DFT results

According to r2SCAN, Li3FeN2 (Ia-3) has a theoretical density of 3.23 g/cc, a signed distance to the hull of all other phases (positive above) of -82 meV/atom and an E_coh per atom of 3.73 eV per atom.
At the r²SCANh level, Zr3WN6 (Ia-3) shows a calculated direct band gap of 1.88 eV, a calculated band gap with SOC of 1.84 eV, a theoretical density of 7.25 g/cc and a signed distance to the hull of all other phases (positive above) of 32 meV/atom.